Computed values

1. W3MoSe4Te4 (P3m1), -3% biaxial strain in the (0001) plane: rev-vdW-DF2 total energy per atom referenced to zero strain 26.44 meV per atom, average in-plane stress (tensile positive) -6.268 GPa
2. zincblende ZnTe, ε_biax = +2.25% in the (001) plane, all other strains zero: MACE-MPA-0 (machine-learned potential) total energy per atom referenced to zero strain 8.938 meV per atom, average in-plane stress (tensile positive) 2.014 GPa
3. B20 CoSi (P213), -4.5% biaxial strain in the (001) plane: WC total energy per atom referenced to zero strain 64.43 meV per atom
4. tetragonal Cd2K3Cl7 (I4/mmm), (100) biaxial strain, ε = -1.5%: MACE-MPA-0 (machine-learned potential) total energy per atom referenced to zero strain 1.928 meV per atom, average in-plane stress (tensile positive) -0.695 GPa
5. trigonal ordered CdS0.5Se0.5 (P3m1), ε_biax = +3% in the (11-20) plane, all other strains zero: DFT (PBE) total energy per atom referenced to zero strain 16.47 meV per atom, average in-plane stress (tensile positive) 2.921 GPa
6. Ge5Si11 (Pm), -1% biaxial strain in the (001) plane: GFN1-xTB (tight binding) total energy per atom referenced to zero strain 2.464 meV per atom, average in-plane stress (tensile positive) -1.769 GPa
7. Mn2FeCo (P4/mmm), -2% uniaxial strain along [001]: MEAM (force field) total energy per atom referenced to zero strain 1.647 meV per atom, longitudinal stress in uniaxial tension (+) or compression (−) -2.318 GPa
8. rhombohedral Al3In4P3As4 (R3m), (0001) biaxial strain, ε = -1%: GFN1-xTB (tight binding) total energy per atom referenced to zero strain 1.624 meV per atom, average in-plane stress (tensile positive) -1.047 GPa
9. CuPt-ordered In0.5Ga0.5Sb, uniaxial strain ε = -1% along [11-20]: DFT (PBEsol) total energy per atom referenced to zero strain 0.595 meV per atom, longitudinal stress in uniaxial tension (+) or compression (−) -0.629 GPa
10. orthorhombic ordered W0.25Mo0.75S2 (Pmm2), ε_biax = +2% in the (010) plane, all other strains zero: MACE-MPA-0+D3(BJ) (machine-learned potential) total energy per atom referenced to zero strain 15.20 meV per atom, average in-plane stress (tensile positive) 6.446 GPa
11. orthorhombic ordered Si0.5Ge0.5 (Ama2), uniaxial strain ε = +1% along [010]: DFT (PBE) total energy per atom referenced to zero strain 0.762 meV per atom, longitudinal stress in uniaxial tension (+) or compression (−) 1.091 GPa
12. trigonal Ru2Mo2CP3 (P3m1), ε_biax = +2.25% in the (0001) plane, all other strains zero: PET-MAD-S 1.6 (machine-learned potential) total energy per atom referenced to zero strain 17.99 meV per atom, average in-plane stress (tensile positive) 9.165 GPa